DFT results

Formula, Space group, Case, Method, Remark, Result
Co5 Fe2 Ni3, "P3m1, no. 156", -, HSEsol, -, electronic density of states near the Fermi level (within about 0.4 eV) 0.393 states/eV per atom; spin polarization near E_F -48.99 %; largest on-site spin moment 3.036 μ_B
Al3 Mg3 Rh1 Si2, "P31m, no. 157", -, LDA, -, electronic density of states near the Fermi level (within about 0.4 eV) 0.330 states/eV per atom
C3 N4 O1 Zr8, "R-3m, no. 166", -, r2SCAN, -, electronic density of states near the Fermi level (within about 0.4 eV) 0.260 states/eV per atom
As4 Ba1 Co6, "I4/mmm, no. 139", -, PBEsol, doubtful: it relaxed to a cell whose proportions differ from the given one's by over 8%, electronic density of states near the Fermi level (within about 0.4 eV) 0.683 states/eV per atom
Ga1 Pt1 V1, "I4mm, no. 107", "neutral vacancy on the platinum sublattice, 27-atom cell", HSE06, -, electronic density of states near the Fermi level (within about 0.4 eV) 0.427 states/eV per atom
Cu2 Te3 Ti1, -, "iodine on the tellurium site (next to 3 Cu and 2 Ti) in a sheet, 16.7% I", HSE06, -, electronic density of states near the Fermi level (within about 0.4 eV) 0.349 states/eV per atom
In2 Mg6 Zn1, "P-62m, no. 189", "cadmium on the magnesium site (12-fold site), 1 in 18", r2SCAN+SOC, -, electronic density of states near the Fermi level (within about 0.4 eV) 0.364 states/eV per atom
As3 Ga4 N1, "Amm2, no. 38", -, LDA, -, electronic density of states near the Fermi level (within about 0.4 eV) 0.140 states/eV per atom
Ga1 Mg2 Rh1, "P63/mmc, no. 194", "neutral gallium-on-rhodium antisite defect, 32-atom cell", HSEsol, -, electronic density of states near the Fermi level (within about 0.4 eV) 0.360 states/eV per atom
hexagonal close-packed ruthenium, -, "substitutional arsenic, 1 in 36", r2SCAN, -, electronic density of states near the Fermi level (within about 0.4 eV) 0.816 states/eV per atom
Al1 N1 Y3, "Cmcm, no. 63", -, r2SCAN+SOC, -, electronic density of states near the Fermi level (within about 0.4 eV) 0.672 states/eV per atom
delta-Pd2Al3, "P-3m1, no. 164", "beryllium on the palladium site, 1 in 18", HSE06, -, electronic density of states near the Fermi level (within about 0.4 eV) 0.196 states/eV per atom